Computed values

## ordered Hf0.75Zr0.25O2 [P-4m2, no. 115], ε_biax = -2% in the (001) plane
DFT-r2SCAN results
mean biaxial stress (tension positive): -13.13 GPa

## Y3Se4 [R-3m, no. 166]
DFT (LDA) results
remark: doubtful: it includes the strain energy of another functional's geometry
ΔH_f: -1.86 eV/atom